crystal, symmetry, functional, calculated direct gap Eg^dir [eV], theoretical density [g cm⁻³]
MnNi₄O₅, R-3m, hybrid DFT (HSE06), 3.82, 6.52